Compound & Symmetry & Theory & Volume [Å³/atom] \\
\hline
Ta2O2N & P-6m2 & DFT (r2SCAN) & 12.8 \\
Ag2TiNbS4 & P21/c & r²SCAN+rVV10 & 18.8 \\
Hf$_{2}$VN$_{4}$ & P4/nmm & DFT (r2SCAN) & 11.8 \\
Ba$_{5}$TbTe$_{3}$ & I4/mmm & DFT (r2SCAN) & 48.3 \\
Ge$_{5}$Te$_{3}$ & P2$_{1}$/m & r²SCAN+rVV10 & 27.1 \\
CaNiSnN2 & R3m & DFT (r2SCAN) & 14.4 \\
Na2BaSnTe4 & I-42m & r²SCAN+rVV10 & 36.3 \\
Zn$_{2}$MoSiN$_{4}$ & R3m & DFT (r2SCAN) & 10.5 \\
VSbP & Cm & r²SCAN+rVV10 & 18.9 \\
ZrTa$_{3}$B$_{6}$ & Amm2 & DFT (r2SCAN) & 10.3 \\
B$_{2}$O$_{2}$S & R32 & r²SCAN+rVV10 & 16.8 \\
luzonite-type Ga$_{3}$AlAs$_{4}$ & - & DFT (r2SCAN) & 22.8 \\
BaTe$_{2}$O$_{7}$ & P2/c & DFT (r2SCAN) & 14.4 \\
InTiWN$_{2}$ & C2/m & DFT (r2SCAN) & 13.3 \\
YAu$_{3}$O$_{3}$ & I4$_{1}$32 & DFT (r2SCAN) & 20.1 \\
Na$_{2}$MgAs$_{2}$ & P4/mbm & r²SCAN+rVV10 & 22.2 \\
PtSc$_{2}$S$_{4}$ & P$\bar{1}$ & r²SCAN+rVV10 & 20.3 \\
Mn$_{3}$TiO$_{6}$ & P31m & r²SCAN+U & 10.7 \\
Ti$_{2}$VSiP$_{5}$ & C2/m & r²SCAN+rVV10 & 14.9 \\
Ir3Cu5 & R-3m & DFT (r2SCAN) & 12.8 \\
Sr3SnOSe4 & Pca21 & DFT (r2SCAN) & 27.4 \\
Ag$_{2}$PdAl & F$\bar{4}$3m & DFT (r2SCAN) & 15.8 \\
Ag$_{2}$Cu$_{2}$SeO$_{5}$ & P2$_{1}$ & r²SCAN+rVV10 & 12.6 \\
La2NiCoO6 & P21/c & r²SCAN+U & 11.5 \\
La$_{2}$Co$_{2}$S$_{5}$ & C2/m & r²SCAN+rVV10 & 24.1 \\
Ru$_{2}$Cu$_{4}$Si & Cm & DFT (r2SCAN) & 12.1 \\
AlO(CO$_{3}$) & Ama2 & r²SCAN+rVV10 & 12.1 \\
MgTi$_{2}$Au & I4/mmm & DFT (r2SCAN) & 17.4 \\
Ba$_{5}$Ti$_{4}$Ge(BO$_{3}$)$_{10}$ & C2/c & r²SCAN+rVV10 & 11.8 \\
RuCu$_{3}$Si$_{3}$ & P1 & DFT (r2SCAN) & 12.8 \\
NbCu$_{2}$ & P6/mmm & DFT (r2SCAN) & 13.5 \\
PtAlCrSe4 & Imma & r²SCAN+rVV10 & 21.5 \\